Computed values

formula  symmetry  system  theory  calculated energy band gap [eV]
ordered Cd0.5Mg0.5CS3  R-3, No. 148  biaxial ε∥ = +1%, (0001) plane  r2SCAN meta-GGA  1.21